First-principles data

(21-1) Mg6Ni surface in #2, treated as non-magnetic by DFT (r2SCAN) -> surface energy 0.80 J/m^2